Q: What does PBE give for TiHfCN (space group P4/mmm, No. 123) (biaxially strained by +1% in the (001) plane)?
A: The min. optical phonon freq. at Γ (imag. as negative) is 204.7 cm^-1.

Q: What does PET-OMAD-S (machine-learned potential) give for ordered InP0.4As0.4Sb0.2 (space group R3m, No. 160)?
A: The min. optical phonon freq. at Γ (imag. as negative) is 30.48 cm^-1.

Task: estimate the SevenNet-0+D3(BJ) (machine-learned potential) result for HfGe2SiO8 (space group C2/m, No. 12).
Answer: min. optical phonon freq. at Γ (imag. as negative) 96.68 cm^-1

Q: What does Stillinger-Weber (force field) give for ordered Cd0.5Hg0.5S0.5Te0.5 (space group P3m1, No. 156) (biaxially strained by -1.5% in the (0001) plane)?
A: The min. optical phonon freq. at Γ (imag. as negative) is 55.84 cm^-1.

Q: What does GFN1-xTB (tight binding) give for 2H-tungsten diselenide (space group P6_3/mmc, No. 194) (biaxially strained by -1.5% in the (0001) plane)?
A: The min. optical phonon freq. at Γ (imag. as negative) is 24.89 cm^-1.

Q: What does PET-OMat-S (machine-learned potential) give for ordered In0.5Al0.5P0.5Sb0.5 (space group P3m1, No. 156)?
A: The min. optical phonon freq. at Γ (imag. as negative) is 24.40 cm^-1.

Q: What does PBE+D3(BJ) give for WSSe (space group P-3m1, No. 164) (biaxially strained by -1.5% in the (0001) plane)?
A: The min. optical phonon freq. at Γ (imag. as negative) is 28.89 cm^-1, the orientationally averaged electronic relative permittivity εr,∞ is 12.36 and the mean long-wavelength refractive index is 3.516.

Task: estimate the SevenNet-l3i5 (machine-learned potential) result for KScSn2O6 (space group Amm2, No. 38).
Answer: min. optical phonon freq. at Γ (imag. as negative) 27.78 cm^-1

Q: What does PBEsol give for AlB2-type yttrium diboride (uniaxially strained by -3% along [11-20], zero transverse strain)?
A: The min. optical phonon freq. at Γ (imag. as negative) is 361.9 cm^-1.

Q: What does SevenNet-0 (machine-learned potential) give for ordered In0.5Ga0.5N (space group P3m1, No. 156)?
A: The min. optical phonon freq. at Γ (imag. as negative) is 106.2 cm^-1.

Task: estimate the MACE-MPA-0 (machine-learned potential) result for ordered Cs0.5Li0.5Ta0.5Nb0.5O3 (space group R3m, No. 160).
Answer: min. optical phonon freq. at Γ (imag. as negative) 114.0 cm^-1

Task: estimate the LDA result for HgBa2CuO4 (space group P4/mmm, No. 123) (biaxially strained by -3% in the (001) plane).
Answer: min. optical phonon freq. at Γ (imag. as negative) 66.17 cm^-1

Task: estimate the PBEsol result for Al3InP4 (space group P-43m).
Answer: min. optical phonon freq. at Γ (imag. as negative) 91.20 cm^-1

Task: estimate the SevenNet-l3i5 (machine-learned potential) result for Zn2SSe (space group P-4m2) (-1.5% uniaxial strain along [100]).
Answer: min. optical phonon freq. at Γ (imag. as negative) 77.73 cm^-1

Experiment gives unstrained AlN (zinc blende, F-43m) an electronic permittivity of 4.2.
Q: What does PBEsol give for AlN (space group F-43m) (+1.6% biaxial strain in the (001) plane)?
A: The min. optical phonon freq. at Γ (imag. as negative) is 627.6 cm^-1 and the orientationally averaged electronic relative permittivity εr,∞ is 4.670.

When unstrained HfO2 (phase not stated) is measured, the electronic permittivity is 4 (refractive index squared).
Q: What does PBE give for tetragonal hafnium oxide (biaxially strained by -3% in the (110) plane)?
A: The min. optical phonon freq. at Γ (imag. as negative) is 99.19 cm^-1 and the orientationally averaged electronic relative permittivity εr,∞ is 5.093.

Task: estimate the MACE-MPA-0 (machine-learned potential) result for AgInSb2 (space group P-6m2).
Answer: min. optical phonon freq. at Γ (imag. as negative) 32.33 cm^-1

Q: What does PBE give for YSc2InN4 (space group P2/m) (-1% uniaxial strain along [001])?
A: The min. optical phonon freq. at Γ (imag. as negative) is 108.9 cm^-1.

Q: What does PET-OMat-S+D3(BJ) (machine-learned potential) give for TiGeC2 (space group P63mc) (-0.8% biaxial strain in the (0001) plane)?
A: The min. optical phonon freq. at Γ (imag. as negative) is 74.84 cm^-1.

Task: estimate the rigid-ion Morse (force field) result for antifluorite lithium oxide (biaxially strained by +1.2% in the (001) plane).
Answer: min. optical phonon freq. at Γ (imag. as negative) 472.4 cm^-1

Q: What does PET-MAD-S 1.6 (machine-learned potential) give for Zn3Se2Te (space group P3m1, No. 156)?
A: The min. optical phonon freq. at Γ (imag. as negative) is 30.14 cm^-1.

Q: What does PET-OMat-S (machine-learned potential) give for CuPt2FeO4 (space group C2/m, No. 12) (remark: doubtful: it relaxed to a cell whose proportions differ from the given one's by over 8%)?
A: The min. optical phonon freq. at Γ (imag. as negative) is 70.69 cm^-1.

Task: estimate the LDA result for ordered Ge0.75Si0.25 (space group P3m1, No. 156).
Answer: min. optical phonon freq. at Γ (imag. as negative) 53.50 cm^-1

Q: What does MACE-MPA-0 (machine-learned potential) give for ordered Zn0.5Cd0.5Ga0.5Al1.5O4 (space group R3m, No. 160) (biaxially strained by +0.75% in the (0001) plane)?
A: The min. optical phonon freq. at Γ (imag. as negative) is 143.2 cm^-1.

Task: estimate the PBE result for Na5CoSO2 (space group P4/mmm, No. 123) (biaxially strained by -1% in the (001) plane).
Answer: min. optical phonon freq. at Γ (imag. as negative) 80.48 cm^-1

Task: estimate the Stillinger-Weber (force field) result for a sheet of W2SeTe3 (+0.75% uniaxial strain in its plane, at right angles to a shortest lattice vector).
Answer: min. optical phonon freq. at Γ (imag. as negative) 91.18 cm^-1

Q: What does MACE-MPA-0 (machine-learned potential) give for lithium nitrate (space group R-3c, No. 167)?
A: The min. optical phonon freq. at Γ (imag. as negative) is 105.8 cm^-1.

Q: What does PET-MAD-S 1.6 (machine-learned potential) give for HfWSi4 (space group F222, No. 22)?
A: The min. optical phonon freq. at Γ (imag. as negative) is 123.7 cm^-1.

Q: What does SevenNet-0 (machine-learned potential) give for Sr2NbZrO6 (space group P4/mmm, No. 123)?
A: The min. optical phonon freq. at Γ (imag. as negative) is -38.49 cm^-1.

Task: estimate the PBE+D3(BJ) result for ordered In0.25Ga0.75Se (space group P3m1, No. 156) (uniaxially strained by +2.4% along [11-20], zero transverse strain).
Answer: min. optical phonon freq. at Γ (imag. as negative) 18.68 cm^-1

Task: estimate the PBEsol result for TiAl (space group Cmmm) (on the lattice of MoAl).
Answer: min. optical phonon freq. at Γ (imag. as negative) 129.1 cm^-1

Q: What does PBEsol give for hcp yttrium (space group P6_3/mmc, No. 194)?
A: The min. optical phonon freq. at Γ (imag. as negative) is 87.95 cm^-1.